Crystal	Space group	System	Functional	Remark	Result	expt.
Mn2VGe	Fm-3m	(110) slab	r2SCAN meta-GGA	-	H adsorption energy (r2SCAN) -0.928 eV	-
Mg15HgTe8S8	C2	-	HSEsol	-	volume per atom 27.2 A^3/atom	-
CuZn2InSe4	I-42m	-	HISS	-	theoretical electronic band gap at the HISS level 1.91 eV; theoretical HISS minimum direct gap minus fundamental gap 0.00 eV	-
Bi2TeS2	R3m	neutral vacancy on the S sublattice, in the sulfur-rich limit	r2SCAN meta-GGA	-	energy of formation 1.81 eV	-
Na3Ca3AlP4	P63mc	Ni replacing Al	r2SCAN, against HSE06's band edges	-	donor transition level below the conduction band minimum 1.60 eV; acceptor ionisation energy (E_A − E_V) 1.07 eV; depth of the defect's deepest level from the nearer band edge 0.84 eV	-
LaRuGe3	I4mm	(100) slab	r2SCAN meta-GGA	-	vacuum work function 4.02 eV	-
ScInS3	Cmc21	-	r2SCAN meta-GGA	-	hydrogenic acceptor binding energy 179.6 meV; effective static dielectric constant seen by a point charge 11.4	-
Cu4HfTe4	I-42m	-	r2SCAN meta-GGA	-	volume per atom 24.6 A^3/atom	-
beta-tungsten monoboride	-	-	r2SCAN meta-GGA	-	density ρ 15.62 g/cc; energy relative to the most stable decomposition products 15 meV atom⁻¹; crystal binding energy relative to isolated atoms 7.44 eV atom⁻¹; Fermi-level density of states 0.38 per eV per atom	density 16 g/cm³ (β); WB (tetragonal, I41/amd): cohesive energy 7.73 eV per atom (atomization energy from thermochemical data at 298 K)
Ni2Ge3O8	C2/m	-	r2SCAN meta-GGA	-	density ρ 5.83 g/cc; energy relative to the most stable decomposition products 83 meV atom⁻¹; crystal binding energy relative to isolated atoms 4.92 eV atom⁻¹	-
Mg3Rh4As	Im-3m	-	r2SCAN meta-GGA	-	density ρ 8.20 g/cc; energy relative to the most stable decomposition products -3 meV atom⁻¹; crystal binding energy relative to isolated atoms 4.32 eV atom⁻¹; Fermi-level density of states 0.24 per eV per atom	-
IrHgIn3	Pm-3m	(100) surface	r2SCAN meta-GGA	on the IrIn2 side of (100), nearest to Ir	E_a(H2(g) dissociative adsorption, r2SCAN) 0.03 eV; r²SCAN transition state energy for dissociative chemisorption of H2 0.03 eV	-
clinopyroxene CaZnGe2O6	C2/c	-	an optimally tuned hybrid with spin-orbit coupling	-	theoretical band gap 5.67 eV	-
V18Mo18C17O	P3m1	spin-restricted	r2SCAN meta-GGA	-	E_f -0.38 eV atom⁻¹	-
BaAgScTe3	Cmcm	-	r2SCAN meta-GGA	-	B_0 40 GPa	-
Sn3GeO5	P21	Cu at an interstitial site	r2SCAN, against HSE06's band edges	-	donor transition level below the conduction band minimum 1.01 eV; depth of the defect's deepest level from the nearer band edge 1.01 eV	-